With r2SCAN, we obtain for the (11-20) Cd3MgS2Se2 surface [R3m] (6.3 Å film) a surface energy of 0.5 J/m2. Calculations on a zirconium substitutional on titanium (Zr_Ti) in InTi2 [I4/mmm] (1 in 18) with mBEEF yield a density of states within about 0.4 eV of the Fermi level of 0.829 states/eV per atom. Calculations on the (001) Ca2CdSb2 surface [Pnma] (8.7 Å film) with r2SCAN+rVV10 yield an electron affinity of 2.7 eV. Calculations on a neutral missing oxygen atom (v_O) (3-fold site) in LiO2 [P21/c] (24-atom cell, O-rich) with r2SCAN (remark: doubtful: it includes the strain energy of another functional's geometry) yield a formation energy of 0.5 eV. Calculations on neutral molybdenum on the zirconium site (Mo_Zr) in Mo3Si4Zr2 [P21/c] (36-atom cell) with r2SCAN+SOC yield a density of states within about 0.4 eV of the Fermi level of 0.574 states/eV per atom. Calculations on neutral interstitial gallium (Ga_i) in GaGePt2Sr [P4/nmm] (30-atom cell) with r2SCAN yield a largest shift of a host atom of 1.044 Å. Calculations on the (110) GaInSb2 surface [Pmc21] (11.6 Å film) with LDA (remark: doubtful: it includes the strain energy of another functional's geometry) yield a surface energy of 0.5 J/m2. Calculations on Hg2OS [I-42d] with HSE06 yield a formation energy of -0.2 eV/atom.